According to DFT-HSE06, CdHgS2 (Pna21) (+1.5% biaxial strain in the (001) plane) has an electron effective mass of 0.12 m0.
At the WC level, hexagonal Ca1 H1 P1 Zn1 (P63mc, No. 186) shows an electron effective mass of 0.38 m0.
At the MGGAC level, monoclinic C22H8NiO6S12 (P21/c, No. 14) (at 3 GPa) shows an electron effective mass of 1.83 m0.
According to DFT-HSE06, Rb2SiAsP (Ima2) has an electron effective mass of 0.61 m0.
According to SCAN+rVV10, hexagonal C1 Cu1 N1 (P6mm, No. 183) (+2.4% biaxial strain in the (11-20) plane) has an electron effective mass of 0.33 m0.
At the r²SCAN+D3(BJ)-ATM level, C4H10N2O4 (P212121) shows an electron effective mass of 3.15 m0.
According to DFT-r2SCAN, rhombohedral Pb3 S3 Se1 Zn1 (R3m, No. 160) has an electron effective mass of 0.27 m0.
At the r²SCAN+D3(BJ) level, monoclinic ordered GaCl0.5Br2.5 (Pm, No. 6) shows an electron effective mass of 0.52 m0.
At the DFT-HSE06 level, cubic Al2 Ru1 Ti1 (F-43m, No. 216) (+0.75% biaxial strain in the (111) plane) shows an electron effective mass of 0.41 m0.
At the AM05 level, orthorhombic Al7 As3 P3 Sb1 (Imm2, No. 44) (remark: doubtful) shows an electron effective mass of 0.54 m0.
At the PBEsol+D3 level, monoclinic O5 Pb1 Sr4 (C2/m, No. 12) (remark: doubtful) shows an electron effective mass of 0.91 m0.
According to DFT-PBEsol, rhombohedral Cu1 F6 Y1 (R-3m, No. 166) (remark: doubtful: the gap is so narrow that the bands may be inverted) has an electron effective mass of 0.92 m0.
At the DFT-PBEsol level, InAl3As2P2 (P3m1) shows an electron effective mass of 0.36 m0.
According to DFT-PBEsol, monoclinic Al3 As4 In3 P2 (Cm, No. 8) (at 1 GPa) has an electron effective mass of 0.10 m0.
At the DFT-r2SCAN level, Pb2GeS3 (Amm2) shows an electron effective mass of 0.23 m0.
At the DFT-r2SCAN level, cubic Ag3 S4 Tl1 Zr1 (P-43m, No. 215) (remark: doubtful) shows an electron effective mass of 0.66 m0.
At the OFR2 level, PbVS3 (Cmc21) (remark: doubtful: the gap is so narrow that the bands may be inverted) shows an electron effective mass of 0.63 m0.
At the WC level, tetragonal Hg1 S4 Sn1 Zn2 (I-42m, No. 121) (-1% biaxial strain in the (001) plane) (remark: doubtful) shows an electron effective mass of 0.37 m0.
At the DFT-HSE06 level, triclinic Ga1 In1 S5 Te1 (P1, No. 1) shows an electron effective mass of 0.85 m0.
According to SCAN+rVV10, Cs3RbO2 (P-4m2) has an electron effective mass of 0.36 m0.
According to DFT-HSE06, rhombohedral Ge1 Pb4 Se3 Te2 (R-3m, No. 166) has an electron effective mass of 0.16 m0.
According to r²SCAN+D3(BJ), C14H12O8S4 (P-1) (+1.2% uniaxial strain along [100]) (remark: doubtful: the result may have an error that comes from the set-up or the analysis) has an electron effective mass of 3.27 m0.
At the DFT-PBEsol level, delafossite AgInO2 (R-3m, No. 166) (-3% biaxial strain in the (11-20) plane, other dimensions held) shows an electron effective mass of 0.35 m0.
At the SCAN level, rhombohedral Au1 N2 Nb1 (R-3m, No. 166) (remark: doubtful: the gap is so narrow that the bands may be inverted) shows an electron effective mass of 0.08 m0.
At the r²SCAN+D3(BJ) level, C8H9NTe (P-1) shows an electron effective mass of 1.12 m0.
At the DFT (LDA) level, monoclinic S2 Sb1 (C2/m, No. 12) (-1.5% biaxial strain in the (001) plane) shows an electron effective mass of 0.30 m0.
According to optPBE-vdW, rhombohedral In1 P1 Te1 Zn1 (R3m, No. 160) (remark: doubtful: the gap is so narrow that the bands may be inverted) has an electron effective mass of 0.03 m0.
At the TASK level, monoclinic Pt1 S4 Zr1 (P2/m, No. 10) (-1% uniaxial strain along [001]) shows an electron effective mass of 0.49 m0.
At the DFT-PBEsol level, trigonal Hg1 Pb1 S1 Se1 (P3m1, No. 156) shows an electron effective mass of 0.22 m0.
At the HSE06+D3 level, C6H16O4P2 (P-1) (at 4 GPa) shows an electron effective mass of 0.96 m0.
At the DFT-r2SCAN level, K2NiF4-type Ca2SiO4 (I4/mmm, No. 139) shows an electron effective mass of 0.62 m0.
At the r²SCAN+D3(BJ) level, C3BrN (P21/m) (at 2 GPa) shows an electron effective mass of 0.84 m0.